Calculated properties

Crystal & Symmetry & System & Theory & Remark & Result \\
\hline
tetragonal Al5 Ni1 Rh2 Ru2 & #99 & - & PET-OMat-S (machine-learned potential) & - & E$_{form}$ -0.85 eV atom⁻¹ \\
monoclinic Nb3 Pt2 Ta1 Ti2 & #5 & - & r2SCAN & - & average bond length from Ta to its 14 closest atoms 2.972 angstrom; average bond length from Ti to its 14 closest atoms 2.972 angstrom \\
rhombohedral Al4 Co1 Ir2 & #166 & neutral Al self-interstitial ($\mathrm{Al_{i}}$), cell size N$_{atoms}$ = 28 & HSE06 & - & density of states within about 0.4 eV of the Fermi energy 0.325 states/eV per atom \\
tetragonal C5 Ta3 Zr2 & #139 & - & PBEsol & without LO-TO splitting & top zone-centre optical mode 650 cm^-1 \\